{"formula": "gaseous GaCl3(thf)⁺", "case": "doublet, cation of: trichloro(tetrahydrofuran)gallium", "xc": "ωB97X-D3(BJ)", "largest ∠Cl–Ga–O [deg]": 111}